Simulation summary

compound & system & method & remark & result \\
\hline
adsorbate-free Ru(0001) & surface Ru atom (bonded to 9 Ru, and to O of the adsorbate; level with the adsorbate-free surface's top heavy atom; one of 2 alike) beside intact adsorbed benzaldehyde, coverage 0.99 per nm² & RPBE ΔSCF on r²SCAN+rVV10 geometries & its lab check passed, but had no case like this & Ru 3d5/2 binding energy (referenced to the Fermi level, calibrated to one measured line) 279.69 eV; ruthenium 3d5/2 core-electron binding energy shift (ΔCEBE) from the same level in the substrate -0.31 eV \\
clean (110)-oriented RuAl surface & surface Ru atom (bonded to 6 Al and 4 Ru, and to Cl and Al of the adsorbate; 0.1 Å above the adsorbate-free surface's top heavy atom) beside reacted AlMeCl2 (split into CH3AlCl (on Ru) and Cl (on Al and Ru)), coverage 1.00 per nm² & PBEsol ΔSCF on r²SCAN+rVV10 geometries & its lab check passed, but had no case like this; its calibration, in a metal, may not carry over; other products may be lower & Ru 3d5/2 binding energy (referenced to the Fermi level, calibrated to one measured line) 278.82 eV \\